Calculated properties

1. interstitial N at the coincidence interface of Al-terminated θ-CuAl2(001) with Ti(0001), energetically preferred site, coverage of one solute per 1.08 nm², surface cells matched 3:15, misorientation 15°, Ti in-plane strains 0.1% and -3.6%: r²SCAN (remark: an idealized interface, with no sites tried inside the Ti; the partner has distorted; the host has moments that may be an artifact; the interface was relaxed in a higher electronic state) shortest N-Al distance from the solute 2.01 Å, shortest N-Ti distance from the solute 2.03 Å, Voronoi volume of the N solute 9.0 Å³
2. [1-210]-tilt symmetric grain boundary on (30-32) in hcp-Ru: r²SCAN (remark: this method missed its lab check) grain boundary energy 1.683 J/m², excess volume per area 0.21 Å
3. symmetric [010] tilt grain boundary on the (301) plane in rutile SnO2: r²SCAN radius of the largest interstitial hole, to the nearest nucleus 2.12 Å
4. ordered Hf0.5Zr0.5O2 in No. 65, F at the O position, Wyckoff 4g, CN = 1 (Hf) + 2 (Zr), ⟨d⟩ = 2.10 Å, best-case growth for incorporation, μ − μ(element) = -4.97 eV for F and -5.42 eV for O: r2SCAN with HSE06 band edges (remark: the host itself is unstable; the chemical potentials are unsure; not checked against measurements) formation energy with Fermi level at valence band top (charge +1) -4.07 eV, formation energy with Fermi level at valence band top (charge -1) 5.94 eV, formation energy with Fermi level in mid gap -1.42 eV
5. B20 CoSi in No. 198, Be at the Co position: GGA-PBEsol (remark: not checked against measurements) relaxation volume 0.8 Å³, slope of the formation energy with tensile biaxial strain in the (001) plane -15 meV/%, slope of the formation energy with tensile strain under uniaxial stress along [100] -5 meV/%
6. V3S in I-42m, r2SCAN structure: r²SCAN ballistic conductance per area (across the (001) plane) 0.426 ×10¹⁵ S/m², ballistic conductance per area (across the (100) plane) 0.306 ×10¹⁵ S/m², ballistic conductance per area (across the (110) plane) 0.309 ×10¹⁵ S/m², ballistic conductance per area (across the (101) plane) 0.410 ×10¹⁵ S/m², ballistic conductance per area (across the (111) plane) 0.397 ×10¹⁵ S/m²
7. reaction 4/3 AlH3(N(CH3)3)(g) + 2 MoOCl3(g) → Mo(s) + MoO2Cl2(g) + 4/3 AlCl3(g) + 4/3 N(CH3)3(g) + 2 H2(g): RPBE//rev-vdW-DF2 (remark: this method missed its lab check, putting depositions too far uphill) electronic reaction energy -3.58 eV, reaction free energy with each gas at 1 bar (200 °C) -4.71 eV, reaction free energy with each gas at 1 bar (300 °C) -4.93 eV, reaction free energy with each gas at 1 bar (400 °C) -5.14 eV
8. an O vacancy near the interface of SiO2 on the polar faces of 4H-SiC, 2.5 Å into the amorphous SiO2 from interface 2, the C face, (000-1), of 4H-SiC against SiO2, at a site bonded to 2 Si: r²SCAN (remark: one site in one model; a metastable level in HSE06; the same calculation in HSE06 missed its lab check) transition level above valence band of 4H-SiC (+2/+1) 0.33 eV
9. monoclinic HfO2 (P21/c) alloyed with C at 3.12% of the metal sites, fully relaxed, single Hf31CO64 SQS: HSE (remark: not checked against measurements) shortest edge of the pseudocubic cell 5.143 Å, middle edge of the pseudocubic cell 5.162 Å, longest edge of the pseudocubic cell 5.308 Å
10. 180° domain wall on (100) in polar orthorhombic (Pca21) HfO2, with the tetragonal pattern reversed and the polar layers in register, at +1% biaxial strain across the polar axis: HSE06 on r2SCAN+rVV10 geometries (remark: not checked against measurements) wall energy 364.6 mJ/m², barrier for the whole wall to move one step (with oxygen crossing the cation plane) 23.3 mJ/m²
11. gas-phase reaction Ti(NMe2)3(NEt2) → TiH(NMe2)3 + EtN=CHMe: r2SCAN-D4//PBE0-D3(BJ) (remark: not checked against measurements) activation enthalpy at 298 K (one step) 178.3 kJ/mol
12. YNiC2 in Amm2, r2SCAN structure, axes a < b < c: r2SCAN + Boltzmann transport with a constant mean free path (remark: this method missed its lab check; the lattice has imaginary phonons at 295 K in one or more functionals; so anisotropic that a polycrystal's value can lie far from the mean) apparent carrier density from the size of the mean Hall coefficient at 295 K 1.26 ×10²² cm⁻³, Hall mobility at 295 K per nm of mean free path 2.36 cm²/(V s)